{"compound": "transition state of the gas-phase ligand exchange Mo(CH2CHCH2)Cp(CO)2 + Al(C2H5)3 → Mo(C2H5)Cp(CO)2 + Al(CH2CHCH2)(C2H5)2", "system": "on the singlet potential energy surface", "method": "ωB97X-D3(BJ)", "breaking molybdenum–carbon bond distance [Å]": 2.23, "Mayer bond order (MBO) of the Mo–C bond being broken": 1.07, "breaking aluminum–carbon bond distance [Å]": 1.98, "Mayer bond order (MBO) of the Al–C bond being broken": 0.99, "Mo···C separation in the nascent bond [Å]": 3.53, "forming-bond Mo-C Mayer BO": 0.03}
{"compound": "gas-phase silyl group transfer between Mo(CH2CHCH2)4 and SiH4 producing Mo(CH2CHCH2)3(SiH3) and CH3CHCH2", "method": "ωB97X-D3(BJ)", "Mo–C bond distance (reacting bond, first reactant) [Å]": 2.29, "Mayer bond order (MBO) of the reactive Mo–C bond in the first reactant": 1.93, "Hirshfeld charge of Mo in the first reactant [e]": 0.48, "length of the hydrogen–silicon bond that reacts in the second reactant [Å]": 1.48, "Mayer bond order of the reacting H-Si bond in the second reactant": 0.96}
{"compound": "the reactant complex of the gas-phase ligand exchange MoCp2Cl2 + AlCl3 → MoCpCl3 + AlCpCl2", "system": "singlet", "method": "ωB97X-D3(BJ)", "remark": "spin-contaminated", "Mo-C bond length (bond that breaks during the reaction) [Å]": 2.23, "Mayer bond order of the Mo–C bond broken in the reaction": 2.69, "Al-Cl bond length (bond that breaks during the reaction) [Å]": 2.13, "Mayer bond order of the Al–Cl bond broken in the reaction": 1.03, "r_Mo–Cl (bond formed during the reaction) [Å]": 4.12, "Mo-Cl Mayer bond order (bond formed by the reaction)": 0.00}